DFT results

Crystal & Symmetry & Case & Theory & Remark & Result & lab value \\
\hline
CsAuZnTe$_{2}$ & No. 67 & Hg-for-Au substitution (Hg$_\text{Au}$), 12.5% Hg-doped & HSE06 hybrid DFT & - & computed maximum gap around the Fermi energy 0.937 eV; computed E$_{LUMO}$ − E$_{HOMO}$ 0.761 eV; total magnetization of the cell 1 μB; maximum atom-resolved spin moment 0.199 μB & - \\
Sc$_{4}$Ir$_{7}$Ge$_{6}$ & No. 229 & Zn-for-Ge substitution (Zn$_\text{Ge}$), 1-in-12 replacement & GGA-PBEsol & - & substitutional energy 1.14 eV & - \\
MnS$_{2}$ & No. 164 & two-dimensional structure, 3 monolayers & rVV10 & - & mean distance to the closest neighbouring atom 2.354 angstrom; vertical distance between the top and bottom atoms 13.76 angstrom; mean interlayer distance 5.550 angstrom & - \\
Zr4GeP2 & P21/m & neutral Zr vacancy (next to 4 P), 28-atom cell & optB88-vdW & - & density of electronic states g(E) within roughly 0.4 eV on either side of the Fermi level 0.524 states/eV per atom & - \\
Ta$_{2}$Cr$_{3}$Fe & No. 166 & - & GGA-PBEsol & - & density of electronic states g(E) within roughly 0.4 eV on either side of the Fermi level 1.268 states/eV per atom; spin polarisation near the Fermi level 7.06 %; maximum atom-resolved spin moment 0.863 μB & - \\
VCdI$_{4}$ & No. 12 & - & HSE06+D3 & - & mean interlayer distance 6.969 angstrom & - \\
tetragonal NaAcPb₂Se₄ & I-4m2, tetragonal & - & TASK & - & hole effective mass (harmonic mean over directions) 0.336 m₀ & - \\
FeMnAl$_{2}$ & No. 123 & - & PBEsol+DMFT & - & max. long-lived d moment (PM state) 2.363 μB; largest instantaneous d-shell moment m$_{inst}$ 2.815 μB & - \\
CaAuSb & P63mc & (11-20) surface, 7.0 Å film & GGA-PBEsol & - & γ$_{surf}$ 0.81 J/m2 & - \\
t-ZrO$_{2}$ & - & Mo-for-Zr substitution (Mo$_\text{Zr}$), 1-in-8 replacement & GGA-PBEsol & - & computed E$_{LUMO}$ − E$_{HOMO}$ 1.206 eV & - \\
W$_{2}$Ga$_{2}$Al$_{7}$ & No. 12 & - & PET-OMat-S (machine-learned potential) & - & atomic volume 16.3 Å³/atom & - \\
HfTiGe2O8 & Pm & - & r2SCAN meta-GGA & - & computed maximum gap around the Fermi energy 2.317 eV; computed E$_{LUMO}$ − E$_{HOMO}$ 2.317 eV & - \\
Mn2CoZn & - & (110) film, about 8 Å thick, with Mg for the outermost Zn & GGA-PBEsol & - & mean distance to the closest neighbouring atom 2.434 angstrom; vertical distance between the top and bottom atoms 8.337 angstrom; nearest-neighbour distance from a substitution site to the rest of the slab 2.657 angstrom & - \\
Ba$_{3}$CaIr$_{2}$O$_{9}$ & No. 164 & neutral N at an interstitial site (N$_\text{i}$), 30-atom supercell & HSE06 hybrid DFT & doubtful: the run may have ended in a false, metastable or unconverged electronic or spin state & density of electronic states g(E) within roughly 0.4 eV on either side of the Fermi level 0.062 states/eV per atom & - \\
TaIrSi(110) & No. 62 & t$_{film}$ = 9.7 Å & GGA-PBEsol & - & WF 4.54 eV & - \\
monoclinic Cu₄GeS₈TiZn₂ & #6 & - & GGA-PBEsol & - & absorption edge at α = 10 μm⁻¹ 1.434 eV; power reflection coefficient at 589 nm 33.25 %; refractive index n (λ = 589 nm) 3.349; optical constant k at λ = 589 nm 1.075; refractive index n (λ = 193 nm) 2.201; optical constant k at λ = 193 nm 1.746 & - \\
Ta$_{2}$Mn$_{3}$Si(10$\bar{1}$0) & No. 194 & t$_{film}$ = 8.3 Å & r2SCAN meta-GGA & doubtful & WF 4.59 eV & - \\
Co$_{4}$NiSi$_{10}$ & No. 139 & Mn-for-Co substitution (Mn$_\text{Co}$) (site 1 of 2), 12.5% Mn-doped & r2SCAN meta-GGA & - & density of electronic states g(E) within roughly 0.4 eV on either side of the Fermi level 0.283 states/eV per atom; spin polarisation near the Fermi level -6.89 % & - \\
Sb₂SSeTe & P1 & neutral missing Te atom (site 1 of 3), 30-atom cell, from the pure elements & r2SCAN meta-GGA & doubtful: it includes the strain energy of another functional's geometry & formation energy 0.79 eV & - \\
low-cristobalite AlPO$_{4}$(110) & No. 20 & t$_{film}$ = 10.2 Å & r2SCAN meta-GGA & - & electron affinity χ 2.48 eV & - \\
Nb4VC2N3 & P3m1 & neutral C vacancy (next to 3 Nb and 3 V), 40-atom cell, from the pure elements & GGA-PBEsol & - & formation energy 1.55 eV & - \\
AgRhF$_{5}$ & No. 15 & neutral F vacancy (V$_\text{F}$) (site 1 of 3), 28-site supercell, all Δμ = 0 relative to the elemental phases & optPBE-vdW & doubtful: it includes the strain energy of another functional's geometry & formation energy 2.93 eV & - \\
Y$_{3}$Zn$_{2}$Si$_{4}$ & No. 12 & neutral Y self-interstitial (Y$_\text{i}$), 27-site supercell, all Δμ = 0 relative to the elemental phases & SevenNet-l3i5 (machine-learned potential) & - & formation energy 2.18 eV & - \\
Al & I4/mmm & (110) surface, 16.0 Å film & r2SCAN meta-GGA & doubtful & density of electronic states g(E) within roughly 0.2 eV on either side of the Fermi level 0.373 states/eV per atom & - \\
YNiCu(110) & No. 51 & t$_{film}$ = 9.4 Å & optPBE-vdW & doubtful & density of electronic states g(E) within roughly 0.2 eV on either side of the Fermi level 0.618 states/eV per atom & - \\
RbKNaSb & P-3m1 & (10-10) surface, 14.6 Å film & MS1 & doubtful: it includes the strain energy of another functional's geometry & γ$_{surf}$ 0.47 J/m2 & - \\
Y$_{4}$N$_{3}$(100) & No. 139 & t$_{film}$ = 4.9 Å & GGA-PBEsol & - & γ$_{surf}$ 1.05 J/m2 & - \\
spinel MgV$_{2}$O$_{4}$ & No. 227 & Ca-for-vanadium substitution (Ca$_\text{V}$), 25% Ca-doped & r2SCAN meta-GGA & not the ground state & lattice parameter along the a axis 8.572 angstrom; ⟨d$_{NN}$⟩ (dopant site, 6-fold coordination) 2.223 angstrom; change in cell volume per atom 6.344 % & - \\
RuCoCuAl(110) & No. 216 & t$_{film}$ = 8.2 Å & r2SCAN meta-GGA & - & net spin moment 0.61 Bohr magnetons per atom & - \\
hcp Ca(0001) & - & t$_{film}$ = 19.2 Å & HSE06 hybrid DFT & - & WF 3.08 eV & Ca (Fm-3m): work function = 2.87 eV (photoelectric) \\
KBiO$_{2}$(100) & No. 15 & t$_{film}$ = 6.4 Å & MACE-MPA-0 (machine-learned potential) & - & γ$_{surf}$ 0.43 J/m2 & - \\
Ni$_{6}$SiS$_{2}$ & No. 107 & neutral B at an interstitial site (B$_\text{i}$), 36-site supercell, all Δμ = 0 relative to the elemental phases & r2SCAN meta-GGA & - & formation energy 0.51 eV & - \\